Calculated properties

formula, case, functional, remark, most stable charge state q with Fermi level at the valence-band maximum of β-Ga₂O₃ [e], thermodynamically stable charge state with Fermi level at the conduction band edge of β-Ga₂O₃ [e]
single O vacancy in the near-interface region of an amorphous SiO₂/(-201)-oriented β-Ga₂O₃ structure, "0.9 Å into the β-Ga2O3 from interface 2, at a site bonded to 3 Ga", HISS, one site in one model; shallow levels aren't counted, 2, 0.00